Calculated properties

Within r²SCAN+rVV10, the reaction HfCp2Me2 → C12H15Hf* + H* (by C-H scission; HfCp2Me2 = bis(cyclopentadienyl)dimethylhafnium) at a full inhibitor layer of (dimethylamino)trimethylsilane (bound by SiMe3(NMe2) → SiC5H14N* + ½ H2; 1.9 per nm²), less one molecule per cell, on bare ruthenium(0001) (1.57 nm² cell) (remark: an unconfirmed saddle; the inhibitors move aside, over an unknown barrier) is found to have a q_Bader of the reacting Ru atom at the transition state of 0.04 e, a q_Bader of the reacting C atom at the transition state of -0.33 e and a q_Bader of the reacting H atom at the transition state of -0.03 e.